Computed values

Compound & System & Theory & Remark & Ga 1s binding energy shift without final-state effects, relative to the Ga average in the defect-free film [eV] & Defect-induced initial-state shift in the Ga 1s binding energy of the same atom [eV] \\
\hline
amorphous In-Ga oxide (In:Ga = 1:5) & Ga atom (bonded to 5 O; to 4 O without the defect; 2.79 Å from the defect) at interstitial H (charge -1; as a hydroxyl; nearest metals Ga at 2.4 Å, Ga at 2.6 Å, Ga at 2.7 Å, Ga at 2.7 Å and Ga at 2.8 Å) & r²SCAN & not checked against measurements; a learned potential made the glass; metals trap two of the electrons, and in HSE06 such forms are almost never as stable as charge +1; without the cell's charged background, about 0.2 eV higher per unit of positive charge; with the core hole its sign may differ & 0.15 & 0.14 \\